{"formula": "CsNa2P", "sg": "#59", "xc": "AM05", "transverse speed of sound in a polycrystal [km/s]": 1.712, "elastic Debye temperature [K]": 179.0}
{"formula": "ordered MgSb1.25As0.75", "sg": "#1", "xc": "PET-OMat-S (machine-learned potential)", "transverse speed of sound in a polycrystal [km/s]": 1.881, "elastic Debye temperature [K]": 195.6}
{"formula": "AlGa3TiO8", "sg": "#8", "xc": "SevenNet-0 (machine-learned potential)", "transverse speed of sound in a polycrystal [km/s]": 3.833, "elastic Debye temperature [K]": 568.5}
{"formula": "Mg5TiAl2", "sg": "C222", "xc": "EAM (force field)", "remark": "doubtful: it relaxed to a cell whose proportions differ from the given one's by over 8%", "transverse speed of sound in a polycrystal [km/s]": 2.370, "elastic Debye temperature [K]": 293.3}